First-principles data

[SevenNet-0 (machine-learned potential)] Sn₂Ni [Fmmm, orthorhombic]: average volume per atom = 19.1 Å3/atom
[HSE03] C₁₀H₈I₂N₂Pt [C2/c, monoclinic], at 6 GPa: computed minimum vertical band gap = 1.939 eV
[DFT-HSE06] Sn₂MgAs₂ [Cmc2₁, orthorhombic]: computed bandgap = 0.00 eV
[DFT-HSE06] RbCsTeSe [P3m1, trigonal]: lattice parameter a = 5.764 Å, unit-cell parameter c = 6.547 Å, mass density = 3.746 g cm⁻³, avg. NN distance rNN = 3.129 Å
[MACE-MPA-0 (machine-learned potential)] BiGaS₂ [R3̄m, rhombohedral]: formation energy from the elements = -0.30 eV/atom
[HISS] tetragonal YC2 [I4/mmm]: computed bandgap = 0.00 eV [lab value: band gap 0 eV (CaC2 type (C11a), body-centred tetragonal, a metal, no gap)]
[HSE06+D3] C₆H₁₆Al₂Cl₄N₂ [P1̄, triclinic], uniaxial [010] strain of +1%, laterally clamped: computed minimum vertical band gap = 7.229 eV
[DFT-HSE06] InIrSr [Pnma, orthorhombic]: average DOS within approximately ±0.4 eV of the Fermi level = 0.385 states/eV per atom
[PBEsol+DMFT] VMo₃S₈ [P6̄m2, hexagonal], (0001) in-plane biaxial strain of +1.5%: computed bandgap = 0.00 eV
[DFT-r2SCAN] Sc₄Sb₂PSe [P4/mmm, tetragonal], keeping the Sc₄As₂PSe lattice: average DOS within approximately ±0.2 eV of the Fermi level = 0.232 states/eV per atom, polycrystalline shear modulus in the Voigt-Reuss-Hill approximation = 65.40 GPa, aggregate Young's modulus Y (VRH) = 167.7 GPa, single-crystal elastic constant C11 = 299.8 GPa, single-crystal elastic constant C12 = 40.93 GPa, single-crystal elastic constant C13 = 42.35 GPa
[DFT-PBEsol] Lu6IrTeSe [P-62c]: average DOS within approximately ±0.4 eV of the Fermi level = 0.853 states/eV per atom
[DFT-PBEsol] MnLa₂CaO₆ [R3̄, rhombohedral]: maximum atom-resolved spin moment = 2.685 Bohr magnetons, E_MCA (positive: easy axis, negative: easy plane) = 0.009 meV per atom, magnetocrystalline anisotropy energy density (positive for an easy axis) = 0.108 MJ/m³, orbital magnetic moment μL of the most magnetic species = -0.023 Bohr magnetons
[OFR2] Ni3In [Pm-3m], +1.5% shear strain between [001] and [110]: average DOS within approximately ±0.2 eV of the Fermi level = 0.853 states/eV per atom, avg. Fermi velocity vF = 2.600 10⁵ m/s, spin polarization P close to the Fermi level = -58.65 %, maximum atom-resolved spin moment = 0.279 Bohr magnetons, strain energy per atom = 0.948 meV per atom, stress in shear = 1.618 GPa
[HSE03] CdO [Fm-3m], +2.25% uniaxial strain along [001], other dimensions held: computed bandgap = 0.54 eV [lab value: unstrained CdO (Fm-3m): optical gap 2.1 eV (mostly optical gaps, may exceed electronic gap)]
[DFT-r2SCAN] Y₆Si₂PTe₃ [C2/m, monoclinic], (001) in-plane biaxial strain of +2%: average volume per atom = 27.7 Å3/atom
[r²SCAN+rVV10] Al₂Mo₃ [P4/mbm, tetragonal]: computed bandgap = 0.00 eV
[DFT-HSE06] CdHfF6 [R-3], at 6 GPa: computed minimum vertical band gap = 8.254 eV
[PET-OMat-S (machine-learned potential)] Hf₂N₂Se [P6₃/mmc, hexagonal], (0001) in-plane biaxial strain of +1.6%: strain energy per atom = 8.408 meV per atom, average in-plane normal stress (+ tensile, − compressive) = 5.381 GPa
[DFT-PBEsol] TiZnH₆ [Fm3̄m, cubic]: lowest optical phonon frequency at Γ (imaginary shown as negative) = -781.2 1/cm
[DFT-HSE06] SnCd₂Pb₂S₅ [I4mm, tetragonal], (110) in-plane biaxial strain of +1%: lattice parameter a = 4.114 Å, unit-cell parameter c = 29.08 Å, mass density = 6.198 g cm⁻³, avg. NN distance rNN = 2.664 Å, shortest Sn–X distance (X in the first shell) = 2.616 Å, maximum first-shell bond length around tin = 3.697 Å
[SevenNet-l3i5 (machine-learned potential)] CoRu₂Nb [Pmm2, orthorhombic]: bulk modulus B = 242 GPa
[EAM (force field)] AlMo₇ [Fm3̄m, cubic]: longitudinal acoustic velocity (polycrystalline average) = 4.680 km/s, transverse sound velocity vt of the polycrystalline aggregate = 2.274 km/s, elastic Debye temperature θD = 293.5 K
[DFT-PBEsol] Ni₅Pt₄ [I4/mmm, tetragonal], (001) in-plane biaxial strain of +1.6%: (001) out-of-plane strain = -1.937 %
[DFT-PBEsol] Ga₅In₂P₇ [R3m, rhombohedral]: average volume per atom = 21.6 Å3/atom
[PET-MAD-S 1.6+D3(BJ) (machine-learned potential)] C₆H₉FO₄ [P2₁2₁2₁, orthorhombic]: lowest optical phonon frequency at Γ (imaginary shown as negative) = 48.45 1/cm
[DFT-PBEsol] InSc₂YN₄ [P2/m, monoclinic]: transverse sound velocity vt of the polycrystalline aggregate = 4.611 km/s, elastic Debye temperature θD = 658.4 K
[DFT-HSE06] HfAg₂SO₆ [Fm3̄m, cubic]: average volume per atom = 10.4 Å3/atom
[DFT-PBEsol] AlIn₃P₂Sb₂ [Cm, monoclinic]: average volume per atom = 28.0 Å3/atom
[MS-B86bl] CuAl2AsSe2 [I-4m2]: average volume per atom = 22.4 Å3/atom
[rev-vdW-DF2] Ga4TeSe3 [Cm], +2.4% uniaxial strain along [010], other dimensions held: computed minimum vertical band gap = 0.309 eV
[DFT-r2SCAN] BiIn₃Cu₂ [Fmm2, orthorhombic]: formation energy from the elements = 0.06 eV/atom
[DFT-HSE06] ScPO4 [P6222], on the lattice of AlPO4: computed minimum vertical band gap = 7.099 eV, directionally averaged hole effective mass (harmonic mean) = 2.688 m_e